First-principles data

According to N12, a neutral Rh self-interstitial in YRhAu2 (I4/mmm) (36-atom supercell, elemental reference states) (remark: doubtful: it includes the strain energy of another functional's geometry) has an E_form of 3.31 eV. According to GGA-PBEsol, a neutral P-on-Se antisite (site 3 of 3) in La8P3Se5 (R-3m) (32-atom supercell, elemental reference states) has an E_form of 0.94 eV. At the SOGGA11 level, a neutral Br-site vacancy (site 2 of 2) in CsK2Br3 (Immm) (30-atom supercell, elemental reference states) (remark: doubtful: it includes the strain energy of another functional's geometry) shows an E_form of 3.88 eV. At the HSE06 hybrid DFT level, a neutral Ru-site vacancy in VRu2Zn (Fm-3m) (32-atom supercell, elemental reference states) (remark: doubtful: it includes the strain energy of another functional's geometry) shows an E_form of 2.16 eV. At the GGA-PBEsol level, a neutral S interstitial in Rb2Zn2OS2 (C2/m) (28-atom cell, from the pure elements) shows an E_form of 1.38 eV. At the HSE06 hybrid DFT level, a neutral N interstitial in PdNiGe (P4/nmm) (24-atom cell, from the pure elements) (remark: doubtful: it includes the strain energy of another functional's geometry) shows an E_form of 4.55 eV. At the r2SCAN meta-GGA level, a neutral Sb-on-Mg antisite (site 2 of 2) in Mg2ScSbO6 (R3) (40-atom supercell, elemental reference states) shows an E_form of 7.85 eV. At the GGA-PBEsol level, a neutral O-site vacancy (next to 1 Mn and 2 W) in huebnerite manganese tungsten oxide (24-atom supercell, elemental reference states) shows an E_form of 5.17 eV. According to PET-OMat-S (machine-learned potential), a neutral Fe-on-Ni antisite in Fe2CoNi (Cm) (36-atom supercell, elemental reference states) has an E_form of 0.04 eV. According to GGA-PBEsol, a neutral Mg self-interstitial in Mg3TiTa3N8 (R-3m) (30-atom supercell, elemental reference states) has an E_form of -2.75 eV. According to GGA-PBEsol, a neutral Cu-site vacancy in ordered Mg0.25Zn0.75Cu (P4/mmm) (32-atom supercell, elemental reference states) has an E_form of 0.43 eV. At the r2SCAN meta-GGA level, neutral H in an interstitial position in rock-salt zirconium(III) nitride (Fm-3m) (32-atom cell, N-rich growth conditions) shows an E_form of 1.38 eV. According to HSE06 hybrid DFT, a neutral Pd-site vacancy (site 2 of 4) in Pd7In3 (C2/m) (30-atom cell, Pd-rich growth conditions) (remark: doubtful: it includes the strain energy of another functional's geometry) has an E_form of 1.35 eV. According to r2SCAN meta-GGA, a neutral Si vacancy in CaPd2SiP (I4mm) (25-atom cell, from the pure elements) has an E_form of 1.83 eV. At the DFT-LDA level, a neutral Al-site vacancy (site 5 of 6) in GaAl6N3P4 (R3m) (42-atom supercell, elemental reference states) (remark: doubtful: it includes the strain energy of another functional's geometry) shows an E_form of 2.99 eV. At the HSE06 hybrid DFT level, a neutral C vacancy in ZrNbAlC (P-6m2) (32-atom cell, from the pure elements) (remark: doubtful: it includes the strain energy of another functional's geometry) shows an E_form of 3.48 eV.